Calculated properties

r²SCAN run on PdAgRb2F6 in Fm-3m, No. 225 finished: wavelength of the reflectance dip = 740 nm, reflectivity at the bottom of the spectral dip = 5 %
r²SCAN run on In2RuCoLa6 in Fm-3m, No. 225 finished: wavelength of the reflectance dip = 410 nm, reflectivity at the bottom of the spectral dip = 42 %
r²SCAN run on Au5AgSr6 in Cmmm, No. 65 finished: wavelength of the reflectance dip = 440 nm, reflectivity at the bottom of the spectral dip = 29 %
r²SCAN run on Cu2YSi2 in P4/nmm, No. 129 finished: wavelength of the reflectance dip = 610 nm, reflectivity at the bottom of the spectral dip = 49 %
r²SCAN run on ZrMg2 in Cmcm, No. 63 finished: wavelength of the reflectance dip = 550 nm, reflectivity at the bottom of the spectral dip = 62 %
r²SCAN run on AlIrTi in P-62m, No. 189 finished: wavelength of the reflectance dip = 600 nm, reflectivity at the bottom of the spectral dip = 54 %
r²SCAN run on Ir2MoTi3 in Cmmm, No. 65 finished: wavelength of the reflectance dip = 390 nm, reflectivity at the bottom of the spectral dip = 52 %
r²SCAN run on Zn5CuLa6 in Immm, No. 71 finished: wavelength of the reflectance dip = 650 nm, reflectivity at the bottom of the spectral dip = 57 %
r²SCAN run on Rh2NdSi2 in I4/mmm, No. 139 finished: wavelength of the reflectance dip = 470 nm, reflectivity at the bottom of the spectral dip = 37 %
r²SCAN run on ZnVNb2 in P4/mmm, No. 123 finished: wavelength of the reflectance dip = 460 nm, reflectivity at the bottom of the spectral dip = 55 %
r²SCAN run on Sc3Pt2Ga3 in P-62m finished: wavelength of the reflectance dip = 420 nm, reflectivity at the bottom of the spectral dip = 47 %
r²SCAN run on Hg2Na in P6/mmm, No. 191 finished: wavelength of the reflectance dip = 490 nm, reflectivity at the bottom of the spectral dip = 42 %
r²SCAN run on Zn3IrMg2 in R-3m, No. 166 finished: wavelength of the reflectance dip = 400 nm, reflectivity at the bottom of the spectral dip = 48 %
r²SCAN run on CuPd3Sr2Ge4 in P-4m2, No. 115 finished: wavelength of the reflectance dip = 490 nm, reflectivity at the bottom of the spectral dip = 34 %
r²SCAN run on PtRuTi2 in P4/mmm, No. 123 finished: wavelength of the reflectance dip = 510 nm, reflectivity at the bottom of the spectral dip = 48 %
r2SCAN+rVV10 run on TaTi2Se6 in P-31m, No. 162 finished: wavelength of the reflectance dip = 470 nm, reflectivity at the bottom of the spectral dip = 23 %
r²SCAN run on Zn2Ru4HfGe in P4/mmm, No. 123 finished: wavelength of the reflectance dip = 570 nm, reflectivity at the bottom of the spectral dip = 40 %
r²SCAN run on CaAuAl4 in Cmcm finished: wavelength of the reflectance dip = 720 nm, reflectivity at the bottom of the spectral dip = 60 %
r²SCAN run on InPdBaSi2 in I4mm, No. 107 finished: wavelength of the reflectance dip = 410 nm, reflectivity at the bottom of the spectral dip = 45 %
r²SCAN run on LaIrPtP2 in P4/nmm finished: wavelength of the reflectance dip = 460 nm, reflectivity at the bottom of the spectral dip = 36 %
r²SCAN run on AlIr2YCa in Imm2, No. 44 finished: wavelength of the reflectance dip = 510 nm, reflectivity at the bottom of the spectral dip = 41 %
r²SCAN run on MgZr2Ir2 in Immm finished: wavelength of the reflectance dip = 540 nm, reflectivity at the bottom of the spectral dip = 41 %
r²SCAN run on V2Ti in I4/mmm, No. 139 finished: wavelength of the reflectance dip = 430 nm, reflectivity at the bottom of the spectral dip = 47 %
r2SCAN+U run on Am2Mn2O7 in Fd-3m, No. 227 finished: wavelength of the reflectance dip = 660 nm, reflectivity at the bottom of the spectral dip = 10 %
r²SCAN run on ScYCSe in P-3m1, No. 164 finished: wavelength of the reflectance dip = 400 nm, reflectivity at the bottom of the spectral dip = 27 %
r²SCAN run on palladium monosilicide in P4/nmm, No. 129 finished: wavelength of the reflectance dip = 570 nm, reflectivity at the bottom of the spectral dip = 45 %
r2SCAN+rVV10 run on SnLaSb2 in C2221, No. 20 finished: wavelength of the reflectance dip = 420 nm, reflectivity at the bottom of the spectral dip = 52 %
r²SCAN run on CaYAu2 in P4/mmm finished: wavelength of the reflectance dip = 490 nm, reflectivity at the bottom of the spectral dip = 26 %
r²SCAN run on IrRu2V in P1, No. 1 finished: wavelength of the reflectance dip = 670 nm, reflectivity at the bottom of the spectral dip = 65 %
r²SCAN run on Sc4Pd2PtAu in R-3m finished: wavelength of the reflectance dip = 450 nm, reflectivity at the bottom of the spectral dip = 19 %
r²SCAN run on NbTi2Te in P4/mmm, No. 123 finished: wavelength of the reflectance dip = 470 nm, reflectivity at the bottom of the spectral dip = 48 %
r²SCAN run on Al4ScLa in R-3m, No. 166 finished: wavelength of the reflectance dip = 460 nm, reflectivity at the bottom of the spectral dip = 55 %